3C-carborundum in F-43m, cubic, manganese-on-silicon substitution (Mn_Si), 3C polytype, charge +1, spin 1, about Td symmetry, nucleus: Mn with 4 C at 1.92 Å, part of the defect and with the most spin by HSE06 (remark: transition-metal guests' couplings missed their lab check; may be spin-contaminated; the orbital term is left out, and may be large) → principal ⁵⁵Mn hyperfine value (smallest in size) -65.5 MHz, principal ⁵⁵Mn hyperfine value (middle in size) -65.5 MHz, principal ⁵⁵Mn hyperfine value (largest in size) -65.5 MHz, core-polarization part of the isotropic ⁵⁵Mn hyperfine coupling -344 MHz